- VSnSe4 (P-3m1), -1.2% biaxial strain parallel to (0001): PBE+D3(BJ) net magnetic moment μ 0.18 μ_B/atom
- NbFe6Ge6 (P6/mmm): optB88-vdW net magnetic moment μ 0.84 μ_B/atom
- manganochromite (manganese chromite): DFT (PBEsol) (remark: not the ground state) net magnetic moment μ 1.57 μ_B/atom; vs experiment: saturation moment per atom = 0.171 μB (spinel, 4 K)
- Ce3In (Pm-3m): DFT-LDA net magnetic moment μ 0.23 μ_B/atom
- RuFe (Pm-3m): SCAN net magnetic moment μ 1.84 μ_B/atom
- B20 manganese monosilicide (P2_13): PBE+D2 net magnetic moment μ 0.49 μ_B/atom; vs experiment: saturation moment per atom = 0.2 μB (B20, spontaneous moment per Mn; helimagnetic in zero field)
- LiCrAsBr (P3m1): HSEsol net magnetic moment μ 0.75 μ_B/atom
- bismuth ferrite (R3c), +2% biaxial strain parallel to (10-10): DFT-LDA net magnetic moment μ 0.54 μ_B/atom; vs experiment: BiFeO3 (perovskite): saturation moment per atom = 0.01 μB (in a saturating field, 5 K, weak ferromagnetism of canted antiferromagnet, epitaxial film, SQUID magnetometry)
- Co2Cu (P-3m1), (0001) in-plane biaxial strain of +3%, no out-of-plane cell relaxation: DFT (PBEsol) net magnetic moment μ 1.09 μ_B/atom
- CaLaMn2O6 (Fm-3m): DFT (PBE) net magnetic moment μ 0.70 μ_B/atom
- NbTiS4, sheet, on the lattice of NbWS4: r2SCAN meta-GGA net magnetic moment μ 0.17 μ_B/atom
- CoCrGe2 (P2_1), uniaxial strain ∥ [001]: -3%: DFT (PBE) net magnetic moment μ 0.23 μ_B/atom
- MnPt4Ni3 (P4mm): r2SCAN meta-GGA net magnetic moment μ 0.96 μ_B/atom
- Sr3Nb2VO9 (P-3m1): PBE+U net magnetic moment μ 0.20 μ_B/atom
- Li6V2CrF18 (C2/m): PBE+U net magnetic moment μ 0.15 μ_B/atom
- MgV2O4 (I41/a): PBE+U net magnetic moment μ 0.57 μ_B/atom
- Co2PtPd (P4/mmm): DFT (PBE) net magnetic moment μ 1.14 μ_B/atom
- ordered MnHg0.5Cd0.5 (Fm-3m): DFT-LDA net magnetic moment μ 0.00 μ_B/atom
- PrBiS2Cl2 (P4mm): PBEsol+D3 net magnetic moment μ 0.33 μ_B/atom
- nickel ferrite (Fd-3m), under 5 GPa: DFT (PBEsol) net magnetic moment μ 0.57 μ_B/atom; vs experiment: NiFe2O4 (inverse spinel, Fd-3m) at ambient pressure: saturation moment per atom = 0.329 μB (0 K)
- calcite-type nickel carbonate, +1% biaxial strain parallel to (0001): mBJ net magnetic moment μ 0.00 μ_B/atom
- HfVNbS6 (P3m1): DFT-LDA net magnetic moment μ 0.10 μ_B/atom
- TiPS3 (R-3), +2% biaxial strain in the (0001) plane: r2SCAN+rVV10 net magnetic moment μ 0.20 μ_B/atom
- beta-cobalt aluminide, keeping the CoFe lattice: DFT-LDA net magnetic moment μ 0.00 μ_B/atom